{"compound": "BeZnO2", "space_group": "I-42d", "method": "HSE06", "E_f [eV per atom]": -2.18}
{"compound": "ZrTeClI", "space_group": "R3m", "method": "HSE06+D3(BJ)", "E_f [eV per atom]": -1.06}